We ran r2SCAN meta-GGA on C₂SiZr (P6₃mc) (-2.25% uniaxial strain parallel to [0001]) and found that its theoretical energy gap is 1.19 eV.